First-principles data

[LAK on r2SCAN geometries] amorphous phase of In-Ga-Zn-O with 2:1:3 cation stoichiometry, In atom (bonded to 5 O; 3.53 Å from the defect) at an O vacancy (charge 0; the missing O was bonded to 1 Ga and 2 Zn; nearest metals Ga at 1.4 Å, Zn at 1.5 Å, Zn at 2.1 Å, Zn at 3.1 Å and In at 3.5 Å) (remark: such values missed their lab check, which had only other elements; a learned potential made the glass): quadrupole coupling C_Q of ¹¹⁵In = -291 MHz
[r²SCAN] amorphous phase of In-Ga-Zn-O with 2:1:1 cation stoichiometry, O atom (neighbours Ga at 1.82 Å (which has 4 O), In at 2.25 Å (6 O), In at 2.31 Å (6 O), In at 2.39 Å (6 O); 2.19 Å from the defect) at an O vacancy (charge +2; the missing O was bonded to 2 In and 1 Ga; nearest metals In at 2.0 Å, In at 2.3 Å, Ga at 2.5 Å, In at 3.1 Å and In at 3.4 Å) (remark: such values missed their lab check; a learned potential made the glass; includes a lasting rearrangement of the glass): quadrupole coupling C_Q of ¹⁷O = -3.44 MHz, field-gradient asymmetry η = 0.73
[HSE06] ferroelectric orthorhombic hafnium dioxide, Sr–Sr complex (Sr_Hf–Sr_Hf), charge 0, spin 1, about C1 symmetry, nucleus: O with 1 O at 2.07 Å and 4 Hf at 2.16 to 2.27 Å, 2.07 Å from the atom with the most spin (remark: the electron may be partly the host's own): net p spin on the atom (in its PAW sphere) = 0.291 electrons
[optB88-vdW//rev-vdW-DF2] reaction Ru(dmbd)(CO)3* + O* → Ru(dmbd)(CO)2* + CO2* on Ru(10-15) precovered with 5.9 O per nm², 1.69 nm² cell, dmbd: 2,3-dimethylbutadiene (remark: the same calculation in rev-vdW-DF2 missed its lab check on clean surfaces' barriers; the layer rearranges into a higher form than its reference, and a lower one may exist; the search may have missed a lower arrangement of the layer; the clean surface was searched harder than the layer; it binds differently on the clean surface; the clean surface's cell may differ in width; the clean surface's value is doubtful): energy of the transition state less that on the clean surface, both relative to the gas = 2.04 eV
[r²SCAN] Zn2SnO4 (P4122) with Ta at 1.5×10²¹ cm⁻³ on 6.25% of Zn sites, periodic array of neutral dopants, site beside 6 O, at the undoped r2SCAN lattice, a competing form, site symmetry 2 (remark: not checked against measurements): energy relative to the preferred form with site symmetry 1 = 0.32 eV, mean nearest-neighbor distance of Ta = 2.057 Å, shortest nearest-neighbor distance of Ta = 2.012 Å, longest nearest-neighbor distance of Ta = 2.141 Å, displacement of Ta from the lattice site = 0.01 Å, magnetic moment per dopant = 0.93 μB
[HSE06] zinc-blende CdTe (F-43m), Y on Cd's site, in its lowest form at each charge (remark: not checked against measurements): change in formation energy at a hydrostatic volume change of -1.5% (charge +1, Fermi level at the valence band top) = 73 meV, change in formation energy at a hydrostatic volume change of +1.5% (charge +1, Fermi level at the valence band top) = -70 meV, change in formation energy at -2% biaxial strain in the (001) plane (charge +1, Fermi level at the valence band top) = 116 meV, change in formation energy at +2% biaxial strain in the (001) plane (charge +1, Fermi level at the valence band top) = 19 meV, change in formation energy at -1% strain under uniaxial stress along [110] (charge +1, Fermi level at the valence band top) = 55 meV, change in formation energy at +1% strain under uniaxial stress along [110] (charge +1, Fermi level at the valence band top) = 6 meV
[RPBE//r2SCAN+rVV10] Ge(110), with one H on each top Ge atom, etch step (*Ge)(*GeH)2GeH + Br(g) → (*Ge)(*GeH)2Ge• + HBr(g) (Br• taking H), 1.36 nm² cell (remark: r2SCAN+rVV10 missed its lab check on barriers; a barrierless path may exist; a higher saddle may lie on the way; a lower path may exist; other bonds change too; semilocal DFT tends to lower or remove radicals' barriers; the etchant has already bound at the start; the saddle may be that of another motion): activation barrier (from the start of the path) = 0.59 eV, overall barrier (largest rise from any state to a later one, desorption included) = 0.59 eV
[HSE06 on r2SCAN geometries] amorphous In-Zn-O with In:Zn = 1:5, Zn atom (bonded to 4 O; 3.32 Å from the defect) at an O vacancy (charge 0; the missing O was bonded to 1 In and 3 Zn; nearest metals Zn at 1.6 Å, Zn at 2.1 Å, Zn at 2.3 Å, In at 2.6 Å and Zn at 3.3 Å) (remark: such values missed their lab check; a learned potential made the glass): quadrupole coupling C_Q of ⁶⁷Zn = 20.9 MHz
[LAK with a full core hole on r2SCAN geometries] amorphous Ga2O3, O atom (neighbours Ga at 1.82 Å (which has 4 O), Ga at 1.94 Å (5 O), Ga at 1.98 Å (6 O); 2.28 Å from the defect) at an O vacancy (charge +2; the missing O was bonded to 3 Ga; nearest metals Ga at 2.1 Å, Ga at 2.1 Å, Ga at 2.2 Å, Ga at 3.1 Å and Ga at 3.1 Å) (remark: such values missed their lab check; a learned potential made the glass): shift of the onset of the O K-edge absorption (relative to the same atom without the defect) = -0.19 eV, shift of the centroid of the O K-edge absorption (relative to the same atom without the defect) = -0.26 eV
[ωB97M-V//ωB97X-D3(BJ)] gas-phase dissociative electron attachment e⁻ + InCl2(iPr-amd) → InCl2 + iPr-amd⁻, iPr-amd: N,N'-diisopropylacetamidinato (remark: not checked against measurements): thermochemical threshold energy at 0 K = 1.80 eV
[rev-vdW-DF2] gaseous Ti(C12H21Si)2(NH2) (C12H21Si has SMILES Cc1c(C)c([Si](C)(C)C)[c-](C)c1C), from the P-1 crystal, 2 f.u. per primitive cell: dipole moment = 0.16 D, mean Ti-N bond length = 1.951 Å, mean Ti-C bond length = 2.404 Å
[optB88-vdW on rev-vdW-DF2 geometries] bare Nb(110), ordered monolayer of the carboxylic acid C5H10O2 (R-COOH → RCOO* + ½ H2, R = butyl), 5.21 molecules per nm², 2 per cell (remark: this kind of calculation missed its lab check; such changes were mostly too negative; noisy by about 0.05 eV; a carboxylate has bent over, and binds through its carbon too): change in work function on coating = -1.09 eV
[r2SCAN+rVV10] α-cristobalite SiO2(101) with 4.9 single silanols per nm², C atom (bonded to 2 H, C and Al; C-C 1.54 Å, C-Al 1.97 Å) of intact adsorbed AlEt2Cl, coverage 0.61 per nm²: bond length C-H = 1.10 Å, height above the adsorbate-free surface's top heavy atom = 1.6 Å
[rev-vdW-DF2] bromine transfer from SiBrI2* to the Sc/Si-terminated ScSi(010) surface (c < a < b axis convention) to give SiI2* and Br* (remark: this method missed its lab check; the saddle is mainly another motion than the bond's breaking; a reactant or product has no intact minimum; further bonds break past the saddle): activation barrier from the adsorbed reactant = 0.01 eV
[HISS] a Ga vacancy near the interface of SiO2 on the polar faces of GaN, 5.9 Å into the GaN from interface 1, the Ga face, (0001), of GaN against SiO2, at a site bonded to 4 N (remark: one site in one model; a metastable level in HSE06; a broken-symmetry spin state; the same calculation in HSE06 missed its lab check): transition level above valence band of GaN (+1/0) = 1.29 eV
[r2SCAN+rVV10] Sc-substituted polar orthorhombic Hf0.5Zr0.5O2 with Sc on 12.5% of cation sites and 3.12% of the O sites vacant to compensate it, in-plane lattice fixed to the polar phase's (111) plane at +2% biaxial strain, most stable orientation of this phase, one Hf14Zr14Sc4O62 special quasirandom structure (remark: not checked against measurements; the best-oriented polar phase is strongly distorted): shortest edge of the pseudocubic cell = 5.087 Å, middle edge of the pseudocubic cell = 5.113 Å, longest edge of the pseudocubic cell = 5.255 Å